Computed values

crystal & symmetry & theory & mean electron effective mass [electron masses] \\
\hline
MgHfN₂ & P3m1, no. 156 & AK13 & 0.86 \\